Nd2O2S (neodymium oxysulfide) [P-3m1]
functional: r2SCAN shifted to the HSE06 gap
remark: 4f levels left out
optical absorption edge at 1 μm⁻¹ (direct transitions only): 4.75 eV
calculated excess of the optical onset over the energy gap: 0.82 eV
optical absorption edge at 10 μm⁻¹ (direct transitions only): 5.11 eV
absorption coefficient at 589 nm from direct transitions: 0.00 per μm
theoretical maximum power conversion efficiency of a 0.5 μm thick solar cell from direct absorption: 0.0 %

C12H12N2O6 [P-1]
functional: r2SCAN+rVV10 shifted to the HSE06 gap
optical absorption edge at 1 μm⁻¹ (direct transitions only): 4.31 eV
calculated excess of the optical onset over the energy gap: 0.49 eV
optical absorption edge at 10 μm⁻¹ (direct transitions only): 4.42 eV
absorption coefficient at 589 nm from direct transitions: 0.00 per μm
theoretical maximum power conversion efficiency of a 0.5 μm thick solar cell from direct absorption: 0.0 %

CsTlSiF6 [P312]
functional: r2SCAN shifted to the HSE06 gap
optical absorption edge at 1 μm⁻¹ (direct transitions only): 6.01 eV
calculated excess of the optical onset over the energy gap: 0.30 eV
optical absorption edge at 10 μm⁻¹ (direct transitions only): 6.01 eV
absorption coefficient at 589 nm from direct transitions: 0.00 per μm
theoretical maximum power conversion efficiency of a 0.5 μm thick solar cell from direct absorption: 0.0 %

C21H14O5 [P-1]
functional: r2SCAN+rVV10 shifted to the HSE06 gap
optical absorption edge at 1 μm⁻¹ (direct transitions only): 3.23 eV
calculated excess of the optical onset over the energy gap: 0.17 eV
optical absorption edge at 10 μm⁻¹ (direct transitions only): 3.58 eV
absorption coefficient at 589 nm from direct transitions: 0.00 per μm
theoretical maximum power conversion efficiency of a 0.5 μm thick solar cell from direct absorption: 2.5 %

C12H24Cl4CuN6O8S2 [P-1]
functional: r2SCAN+rVV10 shifted to the HSE06 gap
optical absorption edge at 1 μm⁻¹ (direct transitions only): 4.89 eV
calculated excess of the optical onset over the energy gap: 1.70 eV
optical absorption edge at 10 μm⁻¹ (direct transitions only): 5.03 eV
absorption coefficient at 589 nm from direct transitions: 0.00 per μm
theoretical maximum power conversion efficiency of a 0.5 μm thick solar cell from direct absorption: 0.1 %

PbLaInCl6 [P-31c]
functional: r2SCAN shifted to the HSE06 gap + SOC
optical absorption edge at 1 μm⁻¹ (direct transitions only): 3.93 eV
calculated excess of the optical onset over the energy gap: 0.03 eV
optical absorption edge at 10 μm⁻¹ (direct transitions only): 4.07 eV
absorption coefficient at 589 nm from direct transitions: 0.00 per μm
theoretical maximum power conversion efficiency of a 0.5 μm thick solar cell from direct absorption: 0.1 %

SrTiSi3O9 [P-6c2]
functional: r2SCAN shifted to the HSE06 gap
optical absorption edge at 1 μm⁻¹ (direct transitions only): 5.08 eV
calculated excess of the optical onset over the energy gap: 0.06 eV
optical absorption edge at 10 μm⁻¹ (direct transitions only): 5.32 eV
absorption coefficient at 589 nm from direct transitions: 0.00 per μm
theoretical maximum power conversion efficiency of a 0.5 μm thick solar cell from direct absorption: 0.0 %

C11H10N2O5 [P-1]
functional: r2SCAN+rVV10 shifted to the HSE06 gap
optical absorption edge at 1 μm⁻¹ (direct transitions only): 3.63 eV
calculated excess of the optical onset over the energy gap: 0.07 eV
optical absorption edge at 10 μm⁻¹ (direct transitions only): 4.24 eV
absorption coefficient at 589 nm from direct transitions: 0.00 per μm
theoretical maximum power conversion efficiency of a 0.5 μm thick solar cell from direct absorption: 0.7 %

C20H20AgF6N4P [I-4]
functional: r2SCAN+rVV10 shifted to the HSE06 gap
optical absorption edge at 1 μm⁻¹ (direct transitions only): 4.25 eV
calculated excess of the optical onset over the energy gap: 0.17 eV
optical absorption edge at 10 μm⁻¹ (direct transitions only): 4.88 eV
absorption coefficient at 589 nm from direct transitions: 0.00 per μm
theoretical maximum power conversion efficiency of a 0.5 μm thick solar cell from direct absorption: 0.0 %

Ca(BC4N4)2·3H2O [P-1]
functional: r2SCAN+rVV10 shifted to the HSE06 gap
optical absorption edge at 1 μm⁻¹ (direct transitions only): 7.38 eV
calculated excess of the optical onset over the energy gap: 0.08 eV
optical absorption edge at 10 μm⁻¹ (direct transitions only): 8.15 eV
absorption coefficient at 589 nm from direct transitions: 0.00 per μm
theoretical maximum power conversion efficiency of a 0.5 μm thick solar cell from direct absorption: 0.0 %

KPdF5 [C2/c]
functional: r2SCAN shifted to the HSE06 gap
optical absorption edge at 1 μm⁻¹ (direct transitions only): 3.32 eV
calculated excess of the optical onset over the energy gap: 0.58 eV
optical absorption edge at 10 μm⁻¹ (direct transitions only): 3.38 eV
absorption coefficient at 589 nm from direct transitions: 0.00 per μm
theoretical maximum power conversion efficiency of a 0.5 μm thick solar cell from direct absorption: 3.2 %

Sc2O2S (scandium oxysulfide) [P63/mmc]
functional: r2SCAN shifted to the HSE06 gap
optical absorption edge at 1 μm⁻¹ (direct transitions only): 3.81 eV
calculated excess of the optical onset over the energy gap: 0.63 eV
optical absorption edge at 10 μm⁻¹ (direct transitions only): 4.11 eV
absorption coefficient at 589 nm from direct transitions: 0.00 per μm
theoretical maximum power conversion efficiency of a 0.5 μm thick solar cell from direct absorption: 0.2 %